Computed values

Pb2Hg2S3Se [P3m1], at 3 GPa by GGA-PBEsol (remark: doubtful: the gap is so narrow that the bands may be inverted) => hole effective mass (harmonic mean over directions) 0.218 m_0